- trigonal Al₅InP₂As₄ in P3m1, (0001) biaxial strain, ε = -0.5%: HSE06 computed energy gap 1.32 eV
- trigonal Zn₂Pb₄Se₅Te in P3m1, keeping the Cd₄Zn₂Se₅Te lattice: r2SCAN (remark: doubtful: the gap is so narrow that the bands may be crossed or inverted) computed energy gap 0.14 eV